Computed values

r2SCAN run on HfPd2Au6 in C2/m, No. 12 finished: 5d orbital population per Hf atom (occupied states) = 2.9, barycentre of the filled part of the Hf 5d band referenced to the Fermi energy = -3.72 eV, 4d orbital population per Pd atom (occupied states) = 9.3, barycentre of the filled part of the Pd 4d band referenced to the Fermi energy = -2.98 eV, 5d orbital population per Au atom (occupied states) = 9.7, barycentre of the filled part of the Au 5d band referenced to the Fermi energy = -4.72 eV